1. Zr3PtS4Te4 in Pm, neutral Pt-on-Zr antisite defect (site 1 of 3), supercell size: 24 atoms, reference: pure elements: r2SCAN+rVV10 (remark: doubtful: it includes the strain energy of another functional's geometry) E_form 3.65 eV
2. CoZnO2 in P-4m2, neutral O self-interstitial, supercell size: 32 atoms, reference: pure elements: vdW-DF-cx (remark: doubtful: it includes the strain energy of another functional's geometry) E_form -1.19 eV
3. ordered MnSe0.5Te0.5 in Cm, neutral vacancy on the Se sublattice, supercell size: 32 atoms, reference: pure elements: DFT (PBE) E_form 3.85 eV
4. TiO2-II in Pbcn, neutral Ti vacancy, 24-atom cell, O-rich: MACE-MPA-0 (machine-learned potential) E_form 4.77 eV
5. ordered MoS1.5Se0.5 in P3m1, neutral S-on-Se antisite defect, supercell size: 24 atoms, reference: pure elements: MACE-MPA-0+D3(BJ) (machine-learned potential) E_form -0.50 eV
6. PtNiTe2 in R3m, neutral Te-on-Pt antisite defect, supercell size: 28 atoms, reference: pure elements: PBE+D3(BJ) E_form 1.00 eV
7. CaFeP2O7 in P-1, neutral O vacancy (site 7 of 7), 44-atom cell, from the pure elements: DFT (PBEsol) E_form 4.54 eV
8. TiSn2S3Se3 in P3m1, neutral S-on-Sn antisite defect (site 1 of 2), supercell size: 36 atoms, reference: pure elements: DFT-LDA (remark: doubtful: it includes the strain energy of another functional's geometry) E_form 2.00 eV
9. TaMnB4 in R3m, neutral vacancy on the B sublattice (site 2 of 4), referenced to the elemental phases, 24 atoms per supercell, biaxial ε_∥ = +1% in (0001): PET-OMat-S (machine-learned potential) E_form 2.37 eV
10. B2 BeCo, neutral Be-on-Co antisite defect, Co-rich limit, 32-atom supercell: DFT (PBE) E_form 0.71 eV
11. Zn2SiO4 phase II, neutral vacancy on the Zn sublattice, supercell size: 28 atoms, reference: pure elements: MACE-MPA-0+D3(BJ) (machine-learned potential) E_form 5.89 eV
12. Na6Cl5Br in C2/m, neutral vacancy on the Na sublattice (next to 1 Br and 5 Cl), supercell size: 36 atoms, reference: pure elements: SevenNet-l3i5 (machine-learned potential) E_form 3.64 eV